{"compound": "gas-phase reaction PEt → P + Et", "method": "ωB97M(2)//PBE0-D3(BJ)", "reaction enthalpy for bond cleavage at 298 K [kJ mol⁻¹]": 252.9}
{"compound": "TiN(100) (clean surface)", "system": "reaction Ru(EtCp)2 → C14H17Ru* + H* (by C-H scission, on the surface's metal atoms; Ru(EtCp)2 = bis(ethylcyclopentadienyl)ruthenium) at a full inhibitor layer of trimethoxy(propyl)silane (bound by Si(nPr)(OMe)3 → SiC5H13O2* + CH3O*; 1.7 per nm²), in-plane cell area 1.78 nm²", "method": "rev-vdW-DF2//r²SCAN+rVV10", "remark": "not checked against measurements; from a constrained structure, not a true saddle; its electronic state is in doubt; other bonds change too", "Ea from the adsorbed state [eV]": 2.34}
{"compound": "low-k organosilicate glass (SiCOH) with a 2:3 CH3:Si ratio (Si27C18O45H54 supercell)", "system": "reaction Si-O + H2 → Si-H + H-O of one molecule with one Si-O bond, site selected as typical, Si–O distance 1.61 Å, first shell of 4 O for the attacked Si and 2 Si for the leaving O, Si–O–Si = 145°", "method": "r²SCAN+rVV10", "remark": "not checked against measurements; the glass is a bond-switching model", "pre-reactive complex energy relative to the separated reactants (free molecule and empty glass) [eV]": -0.09}
{"compound": "NiAl (nickel monoaluminide)", "space_group": "Pm-3m", "system": "isolated 0.72 nm thick (100) slab, 5 atomic planes, Al termination on each side, ordered H adsorption on the top surface at 6.1 atoms nm⁻²", "method": "PBEsol on rescaled r²SCAN geometries", "remark": "not checked against measurements", "[E(slab + n H) − E(slab) − (n/2) E(H2)]/n without ZPE [eV]": -0.47}